Calculations on rock salt yttrium(II) oxide with PBEsol yield a bulk elastic modulus of 157 GPa.

With WC, we obtain for Rb2GeBr4 (space group I4/mmm) a bulk elastic modulus of 19 GPa.

With PBEsol, we obtain for Mg3YTe4 (space group Cmmm) a bulk elastic modulus of 49 GPa.

Calculations on Hf2Ti2MoIr3 (space group I-4m2) with PET-MAD-S 1.6 (machine-learned potential) yield a bulk elastic modulus of 191 GPa.